[r2SCAN] rhombohedral La5Co2B6 (R-3m): interband contribution to ε_2 at 0.5 eV = 32, interband contribution to ε_2 at 0.75 eV = 24, interband contribution to ε_2 at 1 eV = 20, interband contribution to ε_2 at 1.25 eV = 21, interband contribution to ε_2 at 1.5 eV = 26, interband contribution to ε_2 at 2 eV = 30
[r2SCAN] NiSiSb (P21/c): interband contribution to ε_2 at 3 eV = 28, interband contribution to ε_2 at 5 eV = 10
[r2SCAN] tetragonal ScPd6Au2 (P42/mnm): interband contribution to ε_2 at 3 eV = 16, interband contribution to ε_2 at 5 eV = 5.6
[r2SCAN] orthorhombic Ti3Nb2B6 (Cmmm): interband contribution to ε_2 at 3 eV = 17, interband contribution to ε_2 at 5 eV = 11
[r2SCAN] tetragonal Hf2Pt3Ag (P4mm): interband contribution to ε_2 at 3 eV = 16, interband contribution to ε_2 at 5 eV = 16
[r2SCAN] WNi4 (I4/m): interband contribution to ε_2 at 3 eV = 25, interband contribution to ε_2 at 5 eV = 8.0
[r2SCAN] tetragonal CoIr2 (I4/mmm): interband contribution to ε_2 at 3 eV = 17, interband contribution to ε_2 at 5 eV = 6.6
[r2SCAN] tetragonal LaRhPdAs2 (P4/nmm): interband contribution to ε_2 at 0.5 eV = 52, interband contribution to ε_2 at 0.75 eV = 29, interband contribution to ε_2 at 1 eV = 24, interband contribution to ε_2 at 1.25 eV = 22, interband contribution to ε_2 at 1.5 eV = 18, interband contribution to ε_2 at 2 eV = 9.3
[r²SCAN+rVV10] monoclinic Ta2Te3 (P21/m): interband contribution to ε_2 at 0.5 eV = 20, interband contribution to ε_2 at 0.75 eV = 18, interband contribution to ε_2 at 1 eV = 13, interband contribution to ε_2 at 1.25 eV = 10, interband contribution to ε_2 at 1.5 eV = 12, interband contribution to ε_2 at 2 eV = 9.8
[r2SCAN] tetragonal BaCu2P2 (I4/mmm): interband contribution to ε_2 at 0.5 eV = 5.3, interband contribution to ε_2 at 0.75 eV = 5.2, interband contribution to ε_2 at 1 eV = 7.4, interband contribution to ε_2 at 1.25 eV = 11, interband contribution to ε_2 at 1.5 eV = 17, interband contribution to ε_2 at 2 eV = 15
[r²SCAN+rVV10] BaPdAs (P-6m2): interband contribution to ε_2 at 3 eV = 4.2, interband contribution to ε_2 at 5 eV = 6.1
[r2SCAN] LaIr5 (P6/mmm): interband contribution to ε_2 at 0.5 eV = 152, interband contribution to ε_2 at 0.75 eV = 84, interband contribution to ε_2 at 1 eV = 53, interband contribution to ε_2 at 1.25 eV = 45, interband contribution to ε_2 at 1.5 eV = 35, interband contribution to ε_2 at 2 eV = 20
[r2SCAN] tetragonal Ni6Ga2N (P4/mmm): interband contribution to ε_2 at 3 eV = 10, interband contribution to ε_2 at 5 eV = 11
[r²SCAN+rVV10] CaInBi4 (Cmcm): interband contribution to ε_2 at 0.5 eV = 127, interband contribution to ε_2 at 0.75 eV = 84, interband contribution to ε_2 at 1 eV = 54, interband contribution to ε_2 at 1.25 eV = 41, interband contribution to ε_2 at 1.5 eV = 25, interband contribution to ε_2 at 2 eV = 13
[r2SCAN] hexagonal LaPt3AuB (P6/mmm): interband contribution to ε_2 at 3 eV = 11, interband contribution to ε_2 at 5 eV = 7.5
[r²SCAN+rVV10] orthorhombic SbSe2 (Cmcm): interband contribution to ε_2 at 0.5 eV = 11, interband contribution to ε_2 at 0.75 eV = 33, interband contribution to ε_2 at 1 eV = 58, interband contribution to ε_2 at 1.25 eV = 26, interband contribution to ε_2 at 1.5 eV = 19, interband contribution to ε_2 at 2 eV = 19
[r2SCAN] orthorhombic Nb2Pd8Ga (Immm): interband contribution to ε_2 at 0.5 eV = 35, interband contribution to ε_2 at 0.75 eV = 32, interband contribution to ε_2 at 1 eV = 31, interband contribution to ε_2 at 1.25 eV = 32, interband contribution to ε_2 at 1.5 eV = 29, interband contribution to ε_2 at 2 eV = 33
[r2SCAN] Y4PtZn3 (P4/mmm): interband contribution to ε_2 at 0.5 eV = 45, interband contribution to ε_2 at 0.75 eV = 30, interband contribution to ε_2 at 1 eV = 28, interband contribution to ε_2 at 1.25 eV = 23, interband contribution to ε_2 at 1.5 eV = 18, interband contribution to ε_2 at 2 eV = 14
[r2SCAN] trigonal Ti2C (R-3m): interband contribution to ε_2 at 3 eV = 11, interband contribution to ε_2 at 5 eV = 11
[r2SCAN] monoclinic Na2MgIrO4 (P2/m): interband contribution to ε_2 at 0.5 eV = 6.8, interband contribution to ε_2 at 0.75 eV = 1.2, interband contribution to ε_2 at 1 eV = 0.23, interband contribution to ε_2 at 1.25 eV = 0.08, interband contribution to ε_2 at 1.5 eV = 0.03, interband contribution to ε_2 at 2 eV = 0.33
[r2SCAN] Ti4SiN3 (P63/mmc): interband contribution to ε_2 at 3 eV = 6.8, interband contribution to ε_2 at 5 eV = 8.4
[r2SCAN] YPtZn3 (Cmcm): interband contribution to ε_2 at 0.5 eV = 110, interband contribution to ε_2 at 0.75 eV = 49, interband contribution to ε_2 at 1 eV = 29, interband contribution to ε_2 at 1.25 eV = 22, interband contribution to ε_2 at 1.5 eV = 17, interband contribution to ε_2 at 2 eV = 9.5
[r2SCAN] tetragonal TaPd6Ag (P4/mmm): interband contribution to ε_2 at 3 eV = 18, interband contribution to ε_2 at 5 eV = 6.3
[r2SCAN] orthorhombic NiSbTe (Pmn21): interband contribution to ε_2 at 0.5 eV = 58, interband contribution to ε_2 at 0.75 eV = 24, interband contribution to ε_2 at 1 eV = 21, interband contribution to ε_2 at 1.25 eV = 22, interband contribution to ε_2 at 1.5 eV = 26, interband contribution to ε_2 at 2 eV = 25
[r2SCAN] tetragonal W2FePt (P4/mmm): interband contribution to ε_2 at 0.5 eV = 88, interband contribution to ε_2 at 0.75 eV = 58, interband contribution to ε_2 at 1 eV = 50, interband contribution to ε_2 at 1.25 eV = 49, interband contribution to ε_2 at 1.5 eV = 44, interband contribution to ε_2 at 2 eV = 30
[r²SCAN+rVV10] Ba2Sn3Bi2 (C2/m): interband contribution to ε_2 at 0.5 eV = 55, interband contribution to ε_2 at 0.75 eV = 45, interband contribution to ε_2 at 1 eV = 34, interband contribution to ε_2 at 1.25 eV = 26, interband contribution to ε_2 at 1.5 eV = 23, interband contribution to ε_2 at 2 eV = 19
[r2SCAN] tetragonal ScNi2Si2 (I4/mmm): interband contribution to ε_2 at 0.5 eV = 56, interband contribution to ε_2 at 0.75 eV = 45, interband contribution to ε_2 at 1 eV = 24, interband contribution to ε_2 at 1.25 eV = 17, interband contribution to ε_2 at 1.5 eV = 14, interband contribution to ε_2 at 2 eV = 9.6
[r2SCAN] V2Rh5Pt (Amm2): interband contribution to ε_2 at 3 eV = 26, interband contribution to ε_2 at 5 eV = 7.6
[r2SCAN] orthorhombic Ca2InSn3 (Cmmm): interband contribution to ε_2 at 0.5 eV = 84, interband contribution to ε_2 at 0.75 eV = 89, interband contribution to ε_2 at 1 eV = 51, interband contribution to ε_2 at 1.25 eV = 29, interband contribution to ε_2 at 1.5 eV = 24, interband contribution to ε_2 at 2 eV = 17
[r2SCAN] orthorhombic Ca2RhCuSn4 (Amm2): interband contribution to ε_2 at 3 eV = 15, interband contribution to ε_2 at 5 eV = 7.6
[r2SCAN] orthorhombic Sr4Pd3In (Pmm2): interband contribution to ε_2 at 3 eV = 7.6, interband contribution to ε_2 at 5 eV = 2.6
[r2SCAN] tetragonal La2Pd3PtGe4 (P-4m2): interband contribution to ε_2 at 0.5 eV = 66, interband contribution to ε_2 at 0.75 eV = 47, interband contribution to ε_2 at 1 eV = 28, interband contribution to ε_2 at 1.25 eV = 21, interband contribution to ε_2 at 1.5 eV = 18, interband contribution to ε_2 at 2 eV = 12